First-principles data

At the GGA-PBEsol level, a substitutional chromium impurity at the ruthenium site in PdRuF$_{6}$ [R$\bar{3}$] (substituted fraction x = 1/4) shows an energy of substitution of -3.83 eV.
According to MACE-MPA-0 (machine-learned potential), a substitutional tin impurity at the selenium site (site 1 of 2) in epsilon-indium monoselenide (substituted fraction x = 1/16) (remark: doubtful: it includes the strain energy of another functional's geometry) has an energy of substitution of 2.00 eV.
At the GGA-PBEsol level, Cd substituting for Cu in La8CoCu2 [C2/m] (1 in 6) shows an energy of substitution of -0.04 eV.
According to r2SCAN+D3(BJ)-ATM, Li substituting for Cu in chalcopyrite CuAlS2 [I-42d] (1 in 10) has an energy of substitution of -1.98 eV.
At the r²SCAN level, a substitutional molybdenum impurity at the vanadium site in VRh$_{3}$ [Pm$\bar{3}$m] (substituted fraction x = 1/8) shows an energy of substitution of 0.74 eV.
According to GGA-PBEsol, a substitutional zirconium impurity at the scandium site in LaSc$_{2}$Ga$_{2}$ [I4/mmm] (substituted fraction x = 1/10) has an energy of substitution of 0.23 eV.
At the GGA-PBEsol level, a substitutional phosphorus impurity at the carbon site in Hf$_{4}$ZrC$_{4}$ [I4/m] (substituted fraction x = 1/16) shows an energy of substitution of 0.33 eV.
At the LDA level, a substitutional bismuth impurity at the antimony site in BaSbAs$_{2}$ [C2/m] (substituted fraction x = 1/8) (remark: doubtful: it includes the strain energy of another functional's geometry) shows an energy of substitution of 0.22 eV.
At the AM05 level, Te substituting for Sb (site 5 of 7) in In2Ga5Sb7 [P1] (1 in 14) (remark: doubtful: it includes the strain energy of another functional's geometry) shows an energy of substitution of 0.12 eV.
According to r²SCAN, a substitutional fluorine impurity at the nitrogen site in CaRhN [P4/mmm] (substituted fraction x = 1/8) has an energy of substitution of -1.66 eV.
At the SevenNet-0 (machine-learned potential) level, a substitutional strontium impurity at the lanthanum site (next to 8 Ge and 4 Pt) in La$_{2}$PtGe$_{3}$ [Pmm2] (substituted fraction x = 1/8) shows an energy of substitution of 0.74 eV.
According to r²SCAN, Ti substituting for Al in chalcopyrite AgAlS2 [I-42d] (1 in 8) has an energy of substitution of 0.12 eV.
According to GGA-PBEsol, a substitutional vanadium impurity at the platinum site in L12-ordered Fe$_{3}$Pt (substituted fraction x = 1/8) (remark: doubtful) has an energy of substitution of 0.23 eV.
At the GGA-PBEsol level, O substituting for N in Mo3Pd2N [P4132] (1 in 4) shows an energy of substitution of -0.73 eV.
At the rVV10 level, a substitutional gold impurity at the tantalum site (site 1 of 2) in 6R-tantalum disulfide [R3m] (substituted fraction x = 1/8) shows an energy of substitution of 4.30 eV.
At the GGA-PBEsol level, Ge substituting for Si in Cu2ZnSiS4 [Pc] (1 in 4) shows an energy of substitution of 0.89 eV.
According to MACE-MPA-0 (machine-learned potential), a substitutional tellurium impurity at the antimony site in enargite-type Cu$_{3}$SbS$_{4}$ (substituted fraction x = 1/4) has an energy of substitution of 0.90 eV.
According to vdW-DF, a substitutional bismuth impurity at the tin site in La$_{6}$Sn$_{2}$NO [Fm$\bar{3}$m] (substituted fraction x = 1/8) (remark: doubtful: it includes the strain energy of another functional's geometry) has an energy of substitution of 0.07 eV.
According to r2SCAN+rVV10, Zn substituting for Ni in Ti3Ni4Ge2Si2 [C2/m] (1 in 12) (remark: doubtful: it includes the strain energy of another functional's geometry) has an energy of substitution of 1.51 eV.
At the MACE-MPA-0 (machine-learned potential) level, a substitutional chromium impurity at the vanadium site (next to 12 V and 2 Zn) in V$_{8}$Zn [I4/mmm] (substituted fraction x = 1/24) shows an energy of substitution of 0.00 eV.
According to HSE, Au substituting for Ni in Mg2Ni3B [R-3m] (1 in 12) has an energy of substitution of 0.23 eV.
According to SOGGA, a substitutional palladium impurity at the gold site (10-fold site) in Au$_{2}$CuSn [R3m] (substituted fraction x = 1/16) (remark: doubtful: it includes the strain energy of another functional's geometry) has an energy of substitution of -0.50 eV.
At the r2SCAN+rVV10 level, a substitutional nickel impurity at the lithium site in Li$_{2}$CuAsS$_{4}$ [I$\bar{4}$2m] (substituted fraction x = 1/8) shows an energy of substitution of 2.16 eV.
At the MACE-MPA-0 (machine-learned potential) level, a substitutional phosphorus impurity at the oxygen site in hexagonal zirconium monoxide (substituted fraction x = 1/18) shows an energy of substitution of 2.53 eV.